Simulation summary

## In2Ga4PAs5 in Pmm2, -1.2% uniaxial strain along [001]
SevenNet-l3i5+D3(BJ) (machine-learned potential) results
remark: without LO-TO splitting
highest Γ-point phonon frequency: 348 cm⁻¹

## Ca4ZnO5 in I4
HSE06 hybrid DFT results
remark: without LO-TO splitting
highest Γ-point phonon frequency: 455 cm⁻¹

## ScNbO4 in C2/m, +2.4% biaxial strain in the (001) plane, other dimensions held
HSE06 hybrid DFT results
remark: without LO-TO splitting
highest Γ-point phonon frequency: 862 cm⁻¹

## Lu2IrNi3 in R-3m
HSE06 hybrid DFT results
remark: without LO-TO splitting
highest Γ-point phonon frequency: 283 cm⁻¹

## Ru3Sn2Si in Cmmm
r2SCAN meta-GGA results
remark: without LO-TO splitting
highest Γ-point phonon frequency: 338 cm⁻¹

## Ge2SiC in P3m1
r2SCAN meta-GGA results
remark: without LO-TO splitting
highest Γ-point phonon frequency: 744 cm⁻¹

## ScInO2 in P63/mmc
MACE-MPA-0 (machine-learned potential) results
remark: without LO-TO splitting
highest Γ-point phonon frequency: 472 cm⁻¹

## B3AlN3As in Amm2, at 1.5 GPa
r2SCAN meta-GGA results
remark: without LO-TO splitting
highest Γ-point phonon frequency: 1247 cm⁻¹

## Ag3CuAl4 in P4/mmm
DFT (PBEsol) results
remark: without LO-TO splitting
highest Γ-point phonon frequency: 263 cm⁻¹

## Ba3HfZrTiO9 in P3m1, +2% biaxial strain in the (0001) plane
DFT (PBEsol) results
remark: without LO-TO splitting
highest Γ-point phonon frequency: 754 cm⁻¹

## WCl3 in R-3c
HSE06 hybrid DFT results
remark: doubtful: a missing or small moment may come from starting with too little spin, or none; without LO-TO splitting
highest Γ-point phonon frequency: 374 cm⁻¹

## Au2In2S3Se in C2
r2SCAN meta-GGA results
remark: without LO-TO splitting
highest Γ-point phonon frequency: 341 cm⁻¹